DFT results

| formula | symmetry | functional | result | lab value |
|---|---|---|---|---|
| hcp Cd | P6_3/mmc | DFT (PBE) | a 3.032 Å; lattice constant c 5.731 Å | a = 2.979, c = 5.618 Å (distorted hcp, 299 K) |
| L12 Zr3Al | - | RPBE | enthalpy of formation -0.29 eV/atom | - |
| cubic CdF2 | - | r²SCANh | enthalpy of formation -2.53 eV/atom | formation enthalpy = -700.4 kJ/mol (298 K, fluorine bomb calorimetry) |
| dimorphite (As4S3) | - | r²SCAN0 | shear modulus of a randomly oriented polycrystal 2.96 GPa; tensile modulus (isotropic) 7.50 GPa; aggregate Poisson's ratio 0.268; elastic tensor component C11 10.1 GPa; elastic tensor component C12 3.6 GPa; elastic tensor component C13 4.2 GPa | - |